Calculated properties

According to r2SCAN+U, monoclinic BiMn₃(BO₃)₄ (space group #5) (absolute temperature 600 K) has a cubic forces at classical thermal displacements percent of harmonic of 19, a four phonon percent of heat carrying phonons scattering of 15 and a tunnelling percent of conductivity of 32.

At the DFT (r2SCAN) level, cubic ThPtSn (space group #216) shows an isochoric specific heat at 298 K of 0.134 J/(g K).